DFT results

At the r2SCAN meta-GGA level, In4Ge (space group C2/m) shows a ⟨q_Bader⟩(In) of 0.06 e and a ⟨q_Bader⟩(Ge) of -0.26 e.
At the r2SCAN meta-GGA level, Ni2GeSe3 (space group Imm2) shows a ⟨q_Bader⟩(Ni) of 0.36 e, a ⟨q_Bader⟩(Ge) of 0.77 e and a ⟨q_Bader⟩(Se) of -0.49 e.
According to r2SCAN meta-GGA, AgPd3F9 (space group C2/c) has a ⟨q_Bader⟩(Ag) of 0.90 e, a ⟨q_Bader⟩(Pd) of 1.45 e and a ⟨q_Bader⟩(F) of -0.58 e.
At the r2SCAN+rVV10 level, Fr2KCu2Cl6 (space group C2/m) shows a ⟨q_Bader⟩(Fr) of 0.89 e, a ⟨q_Bader⟩(K) of 0.85 e, a ⟨q_Bader⟩(Cu) of 0.78 e and a ⟨q_Bader⟩(Cl) of -0.70 e.
According to r2SCAN meta-GGA, Gd2UO6 (space group Immm) has a ⟨q_Bader⟩(Gd) of 2.19 e, a ⟨q_Bader⟩(U) of 2.98 e and a ⟨q_Bader⟩(O) of -1.23 e.
According to r2SCAN meta-GGA, Y6AuSe2S3 (space group C2/m) has a ⟨q_Bader⟩(Y) of 1.75 e, a ⟨q_Bader⟩(Au) of -2.31 e, a ⟨q_Bader⟩(Se) of -1.59 e and a ⟨q_Bader⟩(S) of -1.68 e.
According to r2SCAN meta-GGA, DyCoIn5 (space group P4/mmm) has a ⟨q_Bader⟩(Dy) of 1.35 e, a ⟨q_Bader⟩(Co) of -0.49 e and a ⟨q_Bader⟩(In) of -0.17 e.
According to r2SCAN meta-GGA, Cu4SbP10 (space group R3m) has a ⟨q_Bader⟩(Cu) of 0.23 e, a ⟨q_Bader⟩(Sb) of 0.43 e and a ⟨q_Bader⟩(P) of -0.14 e.
At the r2SCAN meta-GGA level, Ca12MgAg6 (space group Im-3) shows a ⟨q_Bader⟩(Ca) of 1.19 e, a ⟨q_Bader⟩(Mg) of -3.29 e and a ⟨q_Bader⟩(Ag) of -1.83 e.
At the r2SCAN+rVV10 level, Tl3AsS3 (space group R3m) shows a ⟨q_Bader⟩(Tl) of 0.56 e, a ⟨q_Bader⟩(As) of 0.79 e and a ⟨q_Bader⟩(S) of -0.82 e.
At the r2SCAN+rVV10 level, PtGeTe4 (space group C2/m) shows a ⟨q_Bader⟩(Pt) of -0.41 e, a ⟨q_Bader⟩(Ge) of 0.38 e and a ⟨q_Bader⟩(Te) of 0.01 e.
At the r2SCAN+rVV10 level, Mo2SBr2 (space group Cmcm) shows a ⟨q_Bader⟩(Mo) of 0.95 e, a ⟨q_Bader⟩(S) of -0.91 e and a ⟨q_Bader⟩(Br) of -0.49 e.
According to r2SCAN meta-GGA, Mg2NiH4 (space group C2/c) has a ⟨q_Bader⟩(Mg) of 1.65 e, a ⟨q_Bader⟩(Ni) of -0.67 e and a ⟨q_Bader⟩(H) of -0.66 e.
At the r2SCAN+U level, Li3Cr3SiO8 (space group R-3m) shows a ⟨q_Bader⟩(Li) of 0.91 e, a ⟨q_Bader⟩(Cr) of 1.82 e, a ⟨q_Bader⟩(Si) of 3.30 e and a ⟨q_Bader⟩(O) of -1.44 e.
At the r2SCAN meta-GGA level, PdGaSb (space group P4_2/mmc) shows a ⟨q_Bader⟩(Pd) of -0.67 e, a ⟨q_Bader⟩(Ga) of 0.42 e and a ⟨q_Bader⟩(Sb) of 0.25 e.
At the r2SCAN meta-GGA level, Y2Ru2Si2B (space group C2/m) shows a ⟨q_Bader⟩(Y) of 1.74 e, a ⟨q_Bader⟩(Ru) of -1.22 e, a ⟨q_Bader⟩(Si) of -0.25 e and a ⟨q_Bader⟩(B) of -0.55 e.